First-principles data

| crystal | case | theory | work function of the atom-bearing side [eV] |
|---|---|---|---|
| one Pt atom on free-standing graphene with a divacancy rebuilt as three pentagons and three heptagons | where it lands, in a periodic sheet of 70 atoms | r2SCAN+rVV10 | 4.52 |